* cubic vacancy-ordered double perovskite Rb2TeI6: r2SCAN+rVV10 closest Te–I contact distance 2.93 Å, closest Rb–I contact distance 4.09 Å
* Cu2GeS3 (space group Cmc21): DFT (r2SCAN) size of the Ge NMR quadrupolar coupling CQ 38.1 MHz, highest-frequency Ge NQR line 6.08 MHz
* Ca2MnGaO5 (space group Ima2): hybrid DFT (HSE06) density of states effective mass of holes 1.0 mₑ, valence-band effective DOS at room temperature 2.6e+19 cm^-3
* BaPdAl9 (space group P63/mmc): DFT (r2SCAN) ΔEf -0.30 eV per atom
* monoclinic AgHg(SO4)2 (space group #12): DFT (r2SCAN) electron effective mass for density of states calculations 12 mₑ, Nc at room temperature 1.1e+21 cm^-3, energy separation to the next conduction band of the same spin 1.85 eV, effective mass of a hole (m*h) 2.4 mₑ, density of states effective mass of holes 2.7 mₑ, valence-band effective DOS at room temperature 1.1e+20 cm^-3
* tetragonal Nb2MoCu (space group #123): DFT (r2SCAN) DOS at EF 0.90 per eV per atom
* rhombohedral Ca2Pt6ZnB (space group #166): DFT (r2SCAN) interband imaginary permittivity ε″ at 3 eV 13, interband imaginary permittivity ε″ at 5 eV 5.5
* tetragonal MgMnFeO4 (space group #91): r2SCAN+U shifted to the HSE06 gap theoretical absorption threshold measured from the band-gap energy 0.20 eV, direct absorption edge (α = 10 μm⁻¹) 3.45 eV, direct contribution to the absorption coefficient at 589 nm 0.00 per μm, photovoltaic efficiency limit of a 0.5 μm film from direct optical transitions 13.9 %
* orthorhombic Pd2AuIn (space group #51): DFT (r2SCAN) per-atom electron population of the occupied In(5p) states 2.1, occupied In 5p band center relative to the Fermi level -4.07 eV
* olivine FePO4: r2SCAN+U C44 39.4 GPa, C55 47.8 GPa, C66 57.3 GPa
* rhombohedral CaLa2ZrO6 (space group #148): DFT (r2SCAN) average Bader charge of Ca 1.56 e, average Bader charge of La 2.11 e, average Bader charge of Zr 2.63 e, average Bader charge of O -1.40 e
* tetragonal ScNbRu2 (space group #123): DFT (r2SCAN) per-atom electron population of the occupied Sc(3d) states 1.8, occupied Sc 3d band center relative to the Fermi level -2.50 eV, per-atom electron population of the occupied Nb(4d) states 4.0, occupied Nb 4d band center relative to the Fermi level -3.43 eV, per-atom electron population of the occupied Ru(4d) states 7.4, occupied Ru 4d band center relative to the Fermi level -2.90 eV